Computed values

- amorphous Ge27S40Se33: r²SCAN+rVV10 (remark: a learned potential made the glass) density 3.311 g/cm3, tensile modulus 12.2 GPa, mean coordination 2.54, average bond length 2.286 angstrom, E_form -0.192 eV/atom
- amorphous As29Ge23S24Se24: r²SCAN with HSE06's shift (remark: a learned potential made the glass; this method failed a lab check: Tauc gap, between like materials) calculated Tauc gap 1.37 eV
- amorphous 37B2O3–41.1SiO2–21.9BaO (mol%): r²SCAN+rVV10 (remark: a learned potential made the glass) density 2.819 g/cm3, average number of nearest neighbors per cation 4.08, average bond length 1.883 angstrom, E_form -2.80 eV/atom
- amorphous 49TiO2–15GeO2–36TeO2 (mol%): r²SCAN+rVV10 (remark: a learned potential made the glass) density 4.559 g/cm3, tensile modulus 70.5 GPa, average number of nearest neighbors per cation 4.80, average bond length 1.908 angstrom, E_form -2.26 eV/atom
- amorphous Ge40As17Se43: r²SCAN+rVV10 (remark: a learned potential made the glass) density 4.698 g/cm3, tensile modulus 29.0 GPa, mean coordination 2.97, average bond length 2.455 angstrom, E_form -0.0858 eV/atom
- amorphous In65Zn25Hf10 oxide: r2SCAN (remark: a learned potential made the glass) static k value 15.9
- amorphous 50.8In2O3–43.8ZnO–5.5Ga2O3 (mol%): r²SCAN with HSE06's shift (remark: a learned potential made the glass) n at 633 nm 2.140
- amorphous Sb25Te75: r²SCAN+D3 (remark: a learned potential made the glass) calculated E_g excluding tail states 0.83 eV
- amorphous Hf0.62Si0.19Mg0.13Al0.06O1.227N0.409: r²SCAN+rVV10 (remark: a learned potential made the glass) density 7.495 g/cm3, tensile modulus 149 GPa, average number of nearest neighbors per cation 5.37, average bond length 2.036 angstrom, E_form -2.93 eV/atom
- amorphous 50Y2O3–22Nb2O5–16La2O3–12Al2O3 (mol%): r2SCAN (remark: a learned potential made the glass) static k value 21.4
- amorphous Si0.82B0.18O1.273N0.424: r²SCAN with HSE06's shift (remark: a learned potential made the glass) calculated Tauc gap 5.95 eV, n at 633 nm 1.619
- amorphous In41Ge25Ga19Sn15 oxide: r²SCAN with HSE06's shift (remark: a learned potential made the glass) calculated Tauc gap 2.58 eV, n at 633 nm 1.980
- amorphous 70Ta2O5–30Al2O3 (mol%): r²SCAN+rVV10 (remark: a learned potential made the glass) density 6.549 g/cm3, tensile modulus 96.6 GPa, average number of nearest neighbors per cation 5.19, average bond length 1.911 angstrom, E_form -3.06 eV/atom
- amorphous Ge37Sb25Te38: r²SCAN with HSE06's shift (remark: a learned potential made the glass; this method failed a lab check: Tauc gap, between like materials) calculated Tauc gap 0.261 eV
- amorphous 37.8In2O3–51.9SnO2–10.4Ga2O3 (mol%): r²SCAN with HSE06's shift (remark: a learned potential made the glass) n at 633 nm 2.070
- amorphous As40Se31Te29: r2SCAN (remark: a learned potential made the glass) static k value 18.8
- amorphous 52ZrO2–39HfO2–9SiO2 (mol%): r²SCAN with HSE06's shift (remark: a learned potential made the glass) calculated Tauc gap 5.23 eV, n at 633 nm 2.110
- amorphous Ni60Co21B19: r2SCAN (remark: a learned potential made the glass) density 8.423 g/cm3, mean coordination 11.9, average bond length 2.388 angstrom, E_form -0.00441 eV/atom
- amorphous 44.3Ta2O5–47.3PbO–8.4Al2O3 (mol%): r2SCAN (remark: a learned potential made the glass) static k value 17.5
- amorphous Zn36Sn31In20W13 oxide: r²SCAN+rVV10 (remark: a learned potential made the glass) density 6.532 g/cm3, tensile modulus 104 GPa, average number of nearest neighbors per cation 5.30, average bond length 2.039 angstrom, E_form -1.81 eV/atom
- amorphous 68.2HfO2–9.1Al2O3–18.2ZrO2–4.5Ta2O5 (mol%): r²SCAN with HSE06's shift (remark: a learned potential made the glass) calculated Tauc gap 5.15 eV, n at 633 nm 2.067
- amorphous Al0.54Si0.28B0.18O1.213N0.285: r2SCAN (remark: a learned potential made the glass) static k value 6.73
- amorphous Sb45As21Te26Se8: r²SCAN+rVV10 (remark: a learned potential made the glass) density 5.785 g/cm3, tensile modulus 24.6 GPa, mean coordination 2.87, average bond length 2.790 angstrom, E_form 0.0442 eV/atom
- amorphous Fe65Zr20Co9Si6: r2SCAN (remark: a learned potential made the glass) density 7.328 g/cm3, mean coordination 12.5, average bond length 2.708 angstrom, E_form -0.0386 eV/atom